We ran r²SCAN on Co6Si2B (Imm2, no. 44) and found that its net magnetization is 0.75 μB/atom.
When Rb2CdSiTe4 (I-42m) is calculated with r²SCAN+rVV10, the net magnetization is 0.00 μB/atom.
We ran r²SCAN on Co6Zn2CN (P4/mmm, no. 123) (remark: the magnetic order is undecided) and found that its net magnetization is 0.65 μB/atom.
When Pb7ZnSn24Te32 (R3m) is calculated with HSEsol, the net magnetization is 0.00 μB/atom.
We ran r²SCAN on Ca2SnN2 (P42/mbc, no. 135) and found that its net magnetization is 0.00 μB/atom.
We ran r²SCAN on PrBi7Zr6O24 (P1, no. 1) (remark: 4f moments left out) and found that its net magnetization is 0.00 μB/atom.
When ordered ZnSiSb1.5P0.5 (C2, no. 5) is calculated with r²SCAN, the net magnetization is 0.00 μB/atom.
When diopside (calcium magnesium metasilicate) (C2/c, no. 15) is calculated with HSE, the net magnetization is 0.00 μB/atom.
When Cu3SiSe4 (I-42m) is calculated with HSE06+D3, the net magnetization is 0.00 μB/atom.
When RuIn3Al8Sb12 (P1, no. 1) is calculated with r²SCAN+rVV10, the net magnetization is 0.00 μB/atom.
We ran HSE06+D3 on Rb2Sn2O3 (R-3m) and found that its net magnetization is 0.00 μB/atom.
When AgGa5O8 (F-43m, no. 216) is calculated with r²SCAN+rVV10, the net magnetization is 0.00 μB/atom.
We ran r²SCAN on TaIr2Zn (I4/mmm, no. 139) and found that its net magnetization is 0.00 μB/atom.
When 1T-ZrS2 (P-3m1) is calculated with r²SCAN+rVV10, the net magnetization is 0.00 μB/atom.
We ran r²SCAN on RbLaF4 (Pnma, no. 62) and found that its net magnetization is 0.00 μB/atom.
When Bi3TaO7 (C2221, no. 20) is calculated with r²SCAN, the net magnetization is 0.00 μB/atom.